Mg₂LaCdP₃ (P6₃/mmc), in the Mg₂LaZnP₃ lattice
functional: PET-MAD-S 1.6 (machine-learned potential)
remark: without LO-TO splitting
top zone-centre optical mode: 372 cm⁻¹

TiZn₂Ga (P4/mmm), in the VZn₂Ga lattice
functional: SCAN
electronic density of states near the Fermi level (within about 0.2 eV): 0.322 states/eV per atom
avg. Fermi velocity vF: 5.875 10⁵ m/s